First-principles data

## antiparallel bilayer of MgCl2 on PtS2 with its upper layer shifted 5/12 of the cell's long diagonal from AbC CbA stacking, sites lettered from the bottom, anions in capitals, strained to a common lattice, AbC AcB is at 1/3
r2SCAN+rVV10 results
remark: not checked against measurements
energy relative to AbC AcB stacking: 6.95 meV per unit cell
interlayer spacing between the facing atomic planes: 3.182 Å
electrostatic potential step (vacuum above minus below): 159.2 mV

## Pca2_1 HfO2 (011) slab in vacuum (8 cation layers), polar axis c, with 3 × (O replaced by NH) on each face per 37 Å² cell
HSE06 on r2SCAN+rVV10 geometries results
remark: not checked against measurements; it may have no barrier to the lower form; sensitive to the arrangement of H; only metastable; the k-mesh can miss a band edge
electron affinity (from the bulk band edge, polarization's negative face): 0.28 eV

## reaction Al(MeCp)Cl2* → AlCl2* + (MeCp)* on Al-terminated D023-ZrAl3(110)
rev-vdW-DF2 results
Al-C distance in the transition state (breaking bond): 2.47 Å
magnitude of the transition state's imaginary frequency (rigid slab): 45 cm-1
net Bader charge on the adsorbate in the transition state: -1.44 e
zero-point correction to the forward barrier: -0.04 eV

## clean, symmetrically dimerized (2×1) diamond(100) surface, C atom (bonded to H, N and C) of intact adsorbed pyridine, coverage 0.99 per nm²
HSE06 ΔSCF on r2SCAN+rVV10 geometries results
core-level C 1s binding energy (from the vacuum level of the adsorbate-free surface, calibrated to one measured line): 291.12 eV
core-level C 1s binding-energy shift (relative to the substrate's own line): 0.12 eV

## the reaction SiHCl3* → SiCl3* + H* on Si-terminated TaSi2(10-12) precovered with 7.9 CH3 per nm², 1.53 nm² cell
optB88-vdW//rev-vdW-DF2 results
remark: the same calculation in rev-vdW-DF2 missed its lab check on clean surfaces' barriers; the surface itself rearranges; the layer has a lower arrangement that the search missed; the barrier may be too low, as DFT didn't follow the whole path
activation barrier from the adsorbed reactant: 1.09 eV

## gas-phase reaction cyclo[C(CHCHO)CHCHCHCH] → cyclo[C(CHCO)CHCHCHCH] + H
optB88-vdW//PBE0-D3(BJ) results
reaction enthalpy at 298 K: 297.2 kJ/mol

## amorphous indium zinc oxide with an atomic In:Zn ratio of 2:1, O atom (neighbours Zn at 2.18 Å (which has 4 O), In at 2.21 Å (6 O), In at 2.23 Å (5 O), In at 2.28 Å (6 O)), defect-free, quenched sample 5, 1 eV broadening, energy scale calibrated to ZnO's measured peak
r2SCAN with a full core hole results
remark: such values missed their lab check; a learned potential made the glass
onset of the O K-edge absorption (where the cross-section reaches 0.25 Mb): 531.17 eV
centroid of the O K-edge absorption (over 528 to 548 eV): 538.19 eV
peak energy of the O K-edge absorption (1st of 3 peaks): 533.0 eV
peak energy of the O K-edge absorption (2nd of 3 peaks): 538.1 eV
peak energy of the O K-edge absorption (3rd of 3 peaks): 543.6 eV

## MgZnO2 (space group Pmc21), Si on O's site, an ordered alloy, on the 2a site with 2 Mg + 2 Zn neighbours at a mean 1.98 Å, with the pure elements as reservoirs
rev-vdW-DF2 with HSE06 band edges results
remark: an unsure finite-size correction; not checked against measurements
formation energy with Fermi level in mid gap: 3.10 eV
most stable charge with Fermi level in mid gap: 4 e

## Ru(0001), with a quarter layer of O in hcp hollows (2×2), C atom (bonded to H and 2 C; one of 4 alike) of intact adsorbed NiCp2, coverage 0.99 per nm²
r2SCAN ΔSCF on r2SCAN+rVV10 geometries results
remark: its lab check passed, but had no case like this; partly dissociated, with a bond stretched by over 18%
core-level C 1s binding energy (from the Fermi level, calibrated to one measured line): 283.32 eV

## (001)-oriented polar orthorhombic Hf0.5Zr0.5O2 (space group Pca2_1) between short-circuited (110)-oriented tungsten electrodes, 8 cation planes thick, ordered alloy, bcc W strained to fit the film, single domain, polarization counted from cubic fluorite, with Ga in place of all the outermost cations and 1/2 O removed for each outermost cation at its top interface, polarized away from the top interface
RPBE on r2SCAN+rVV10 geometries results
remark: the same calculation in HSE06 missed its lab check; an interface reacted
electron barrier (interface that the polarization points away from): 2.64 eV
electron barrier (interface that the polarization points toward): 1.82 eV
hole barrier (interface that the polarization points away from): 1.52 eV
hole barrier (interface that the polarization points toward): 2.34 eV

## gas-phase protolysis Sc(Me-amd)Cp2 + CH3OH → Sc(Me-amd)(CH3O)Cp + CpH, Me-amd: N,N'-dimethylacetamidinate
transition-state theory with Eckart tunneling on PBE0-D3(BJ)//ωB97X-D3(BJ) results
remark: the same calculation in ωB97M-V missed its lab check on rates
log10 of the rate constant in cm³ molecule⁻¹ s⁻¹ (100 °C, high-pressure limit): -20.4
log10 of the rate constant in cm³ molecule⁻¹ s⁻¹ (200 °C, high-pressure limit): -19.3
log10 of the rate constant in cm³ molecule⁻¹ s⁻¹ (300 °C, high-pressure limit): -18.6
log10 of the rate constant in cm³ molecule⁻¹ s⁻¹ (400 °C, high-pressure limit): -18.0

## SeMoS/SMoSe bilayer of Janus MoSSe in the AbA BcB configuration, at -2% biaxial strain, sites lettered from the bottom, anions in capitals
rev-vdW-DF2 results
remark: not checked against measurements; sensitive to the choice of valence shells
interlayer spacing between the facing atomic planes: 3.005 Å